Calculated properties

formula	symmetry	case	functional	remark	result
S1 Se3 Y4	#221	-	PBEsol+SOC	doubtful: it includes the strain energy of another functional's geometry	formation enthalpy -1.90 eV/atom
Al1 Lu1 O3	#155	-	r2SCAN	-	formation enthalpy -3.41 eV/atom
I1 K1 O6 Pt1	#149	+0.75% biaxial strain parallel to (11$\bar{2}$0)	rev-vdW-DF2	-	calculated energy gap 2.11 eV
Cu7 Zn1	#225	-	PET-OMat-S (machine-learned potential)	without LO-TO splitting	highest Γ-point phonon frequency 244 1/cm
As7 Ga8 N1	#156	-	PBEsol	-	calculated energy gap 0.00 eV
Ru4CN2O	P2/m	-	PBEsol+DMFT	-	largest persistent d-electron local moment in the paramagnet 0.223 μB; largest instantaneous d-shell moment m$_{inst}$ 1.564 μB; quasiparticle mass renormalization 1.222
α-AgGaO2	R-3m	-2% biaxial strain in the (0001) plane	r2SCAN	-	out-of-plane strain normal to (0001) 0.715 %
Mn1 Pb1 Y1	#194	-	HSE06	-	minimum optical phonon frequency ω$_{min}$ at the Γ point (imaginary modes negative) -29.04 1/cm
alpha-PbO2-type SnO2	Pbcn	+5.4% shear strain between [010] and [100]	rigid-ion Morse (force field)	-	E(ε) − E(0) 14.65 meV per atom; τ$_{shear}$ 7.290 GPa
Ta4 W1	#166	-	HSE06	-	electronic density of states near the Fermi level (within about 0.2 eV) 0.856 states/eV per atom
Lu1 Nb1 O4	#63	-	r2SCAN	-	lattice constant a 6.075 Å; unit-cell edge length b 8.924 Å; unit-cell parameter c 6.885 Å; density ρ 5.906 g/cm^3; mean nearest-neighbour distance 1.900 Å
Ge1 O8 Pb1 Si2	#71	-	r2SCAN	-	transverse wave speed c$_{T}$ in a polycrystalline solid 4.244 km/s; Debye temperature (elastic) 661.8 K
Ag4 La3 Te8 Y1	#1	-	r2SCAN	-	formation enthalpy -1.15 eV/atom
Ba2 Ca1 S4 Sn1	#10	-	PET-MAD-S 1.6 (machine-learned potential)	-	Debye temperature (elastic) 292.1 K
Ta1 W3	#71	+2% biaxial strain parallel to (001)	HSE06	-	volume 16.6 Å^3/atom
BaNiPF	P4/nmm	-	PBEsol	-	electronic density of states near the Fermi level (within about 0.2 eV) 0.418 states/eV per atom